{"formula": "tetragonal intermetallic CaTiNbIr2", "sg": "I-4m2", "case": "neutral niobium-site vacancy, 25-atom cell, from the pure elements", "xc": "r2SCAN", "formation energy E_f [eV]": 3.08}
{"formula": "triclinic cesium lithium titanium oxide Cs2Li2TiO4", "sg": "P-1", "case": "neutral oxygen-site vacancy (site 2 of 4), 36-atom cell, from the pure elements", "xc": "r2SCAN", "formation energy E_f [eV]": 6.16}
{"formula": "cubic intermetallic Ag7Al", "sg": "Fm-3m", "case": "neutral aluminum self-interstitial, 32-atom cell, Al-rich", "xc": "TM", "remark": "doubtful: it includes the strain energy of another functional's geometry", "formation energy E_f [eV]": 1.67}
{"formula": "Chevrel-phase NaMo6Se8", "case": "neutral molybdenum-site vacancy, 30-atom cell, from the pure elements", "xc": "PBEsol", "formation energy E_f [eV]": 2.43}
{"formula": "orthorhombic MgLaNO", "sg": "Pmc21", "case": "neutral oxygen-site vacancy, 32-atom cell, from the pure elements", "xc": "LAK", "remark": "doubtful: it includes the strain energy of another functional's geometry", "formation energy E_f [eV]": 6.50}
{"formula": "triclinic intermetallic Fe4Ni3", "sg": "P-1", "case": "neutral nickel-site vacancy (site 2 of 3), 28-atom cell, Fe-rich", "xc": "PBEsol", "formation energy E_f [eV]": 2.25}
{"formula": "rhombohedral Sc8C3NS3", "sg": "R-3m", "case": "neutral carbon on the sulfur site, 30-atom cell, from the pure elements", "xc": "r2SCAN", "formation energy E_f [eV]": 4.04}
{"formula": "cubic yttrium indium oxide Y6In2O", "sg": "Fm-3m", "case": "neutral yttrium-site vacancy, 36-atom cell, from the pure elements", "xc": "BEEF-vdW", "remark": "doubtful: it includes the strain energy of another functional's geometry", "formation energy E_f [eV]": 1.28}
{"formula": "InBiSe2", "sg": "R3m", "case": "neutral Se vacancy (site 1 of 2), 28-atom cell, from the pure elements", "xc": "r2SCAN", "remark": "doubtful", "formation energy E_f [eV]": 2.08}
{"formula": "orthorhombic ordered ZnS0.5Se0.375Te0.125", "sg": "Pmm2", "case": "neutral sulfur on the selenium site (site 2 of 2), 32-atom cell, from the pure elements", "xc": "HSE06", "remark": "doubtful: it includes the strain energy of another functional's geometry", "formation energy E_f [eV]": -0.17}
{"formula": "Hf3NbAl2C2", "sg": "P3m1", "case": "neutral C interstitial, 32-atom cell, from the pure elements", "xc": "rev-vdW-DF2", "remark": "doubtful: it includes the strain energy of another functional's geometry", "formation energy E_f [eV]": 0.98}
{"formula": "Zr4Zn2In5", "sg": "P2/m", "case": "neutral Zr vacancy (13-fold site), 33-atom cell, from the pure elements", "xc": "PBEsol", "formation energy E_f [eV]": 2.18}
{"formula": "tetragonal intermetallic Zr2PdZn2", "sg": "P4/mbm", "case": "neutral hydrogen at an interstitial site, 30-atom cell, from the pure elements", "xc": "HSE06", "remark": "doubtful: it includes the strain energy of another functional's geometry", "formation energy E_f [eV]": -0.63}
{"formula": "cubic intermetallic V6RuPd", "sg": "Pm-3", "case": "neutral ruthenium on the vanadium site, 32-atom cell, from the pure elements", "xc": "r2SCAN+SOC", "remark": "doubtful: it includes the strain energy of another functional's geometry", "formation energy E_f [eV]": -0.01}
{"formula": "orthorhombic yttrium scandium aluminum nitride YSc4AlN6", "sg": "Pmm2", "case": "neutral yttrium-site vacancy, 48-atom cell, from the pure elements", "xc": "LDA", "remark": "doubtful: it includes the strain energy of another functional's geometry", "formation energy E_f [eV]": 9.03}
{"formula": "tetragonal intermetallic Ba3Ir4In4", "sg": "I-42m", "case": "neutral nitrogen at an interstitial site, 33-atom cell, from the pure elements", "xc": "r2SCAN", "formation energy E_f [eV]": 0.37}
{"formula": "orthorhombic GaSI", "sg": "Pmn21", "case": "neutral sulfur-site vacancy, 36-atom cell, from the pure elements", "xc": "r2SCAN+D4", "formation energy E_f [eV]": 3.21}
{"formula": "tetragonal Ca4La2As3O2", "sg": "I4/mmm", "case": "neutral hydrogen at an interstitial site, 44-atom cell, from the pure elements", "xc": "optB86b-vdW", "remark": "doubtful: it includes the strain energy of another functional's geometry", "formation energy E_f [eV]": -0.74}
{"formula": "monoclinic ordered Sn0.2Ge0.8S0.8Se0.2", "sg": "Cm", "case": "neutral sulfur-site vacancy (site 4 of 4), 30-atom cell, from the pure elements", "xc": "r2SCAN+rVV10", "formation energy E_f [eV]": 1.99}
{"formula": "hexagonal calcium cobalt antimonide CaCo6Sb4", "sg": "P-6m2", "case": "neutral cobalt-site vacancy (10-fold site), 33-atom cell, from the pure elements", "xc": "r2SCAN", "formation energy E_f [eV]": -0.17}
{"formula": "monoclinic cesium magnesium indium arsenide CsMgInAs2", "sg": "C2/m", "case": "neutral cesium-site vacancy, 30-atom cell, from the pure elements", "xc": "AM05", "remark": "doubtful: it includes the strain energy of another functional's geometry", "formation energy E_f [eV]": 2.69}
{"formula": "Mg3IrCu2", "sg": "P-3m1", "case": "neutral Cu-on-Mg antisite (next to 5 Cu and 3 Ir), 48-atom cell, from the pure elements", "xc": "mBEEF", "remark": "doubtful: it includes the strain energy of another functional's geometry", "formation energy E_f [eV]": 0.89}
{"formula": "hexagonal hafnium molybdenum nitride HfMoN2", "sg": "P-6m2", "case": "neutral molybdenum on the nitrogen site (next to 2 Hf and 3 Mo), 32-atom cell, from the pure elements", "xc": "HSE06", "remark": "doubtful: it includes the strain energy of another functional's geometry", "formation energy E_f [eV]": 5.61}
{"formula": "tetragonal ordered MgIn0.5Ga0.5", "sg": "P4/mmm", "case": "neutral gallium-site vacancy, 32-atom cell, from the pure elements", "xc": "PET-MAD-S 1.6 (machine-learned potential)", "formation energy E_f [eV]": 0.57}